Calculated properties

## thermal ALD of molybdenum films on Mo(110) from MoBr4, with SiH(CH3)3 as the second reactant, doses: 10 Pa for 2 s then 100 Pa for 10 s, with 5 s purges
a mean-field microkinetic model on RPBE//rev-vdW-DF2 (worse than guessing on published processes) results
remark: this model missed its lab check; saturation is unsure, as dense layers rebuild the surface; no growth of Mo, with solid C favoured; that may be false, as this functional puts deposition too far uphill; not yet steady
net Mo growth per cycle (200 °C): 0.00 atoms/nm²
net Mo growth per cycle (400 °C): 0.0073 atoms/nm²